Crystal & Space group & Functional & Result \\
\hline
Cu$_3$VS$_3$ & P1 & r²SCAN+rVV10 & ΔH$_f$ -0.54 eV/atom \\
LiBa$_3$RuO$_6$ & R$\bar{3}$c & hybrid DFT (HSE06) & computed electronic band gap 2.91 eV \\
CuNi$_3$O$_6$ & Cmmm & r²SCAN+DMFT at 600 K, paramagnetic & max. local √⟨m_z²⟩ (DMFT) 1.32 μB; maximum persistent local moment μ$_{loc}$ (one Cartesian component, paramagnetic DMFT) 0.78 μB; DMFT-calculated electronic gap of the paramagnet 0.0 eV \\
Na$_9$Li$_4$Fe$_3$Zr$_4$Ti$_4$O$_{27}$ & P321 & DFT (r2SCAN) & site magnetic moment (max.) 3.55 μB; magnetisation μ$_{0M}$ 0.00 T; FM stabilisation energy against the most favourable competing order -395.4 meV per magnetic atom \\
LiCoF4 & I41md & r²SCAN+U & computed electronic band gap 2.22 eV \\
Zr$_3$Ti$_2$Mn$_3$ & C2 & DFT (r2SCAN) & density 6.04 g/cm^3; energy above the lowest-energy combination of other phases 16 meV atom⁻¹; atomization energy per atom 4.60 eV/atom; N(E$_F$) 1.05 per eV per atom \\
V$_2$AuGe & I4/mmm & DFT (r2SCAN) & ΔH$_f$ -0.23 eV/atom \\
ZrTaCo2 & Cmcm & DFT (PBEsol) & rigidity modulus 46 GPa; Young's modulus of elasticity 128 GPa \\